Calculated properties

When a surface Zn atom (bonded to 4 O; 1.3 Å below the adsorbate-free surface's top heavy atom) beside adsorbed atomic O on hydroxylated (0001) surface of wurtzite ZnO with 5.6 bridging OH groups per nm² (coverage 0.92 per nm²) is calculated with r2SCAN ΔSCF on r2SCAN+rVV10 geometries (remark: the slab has an unscreened polarization field; a bond of the surface opens), the ΔBE_final(Zn 2p3/2) vs. substrate peak is 0.22 eV.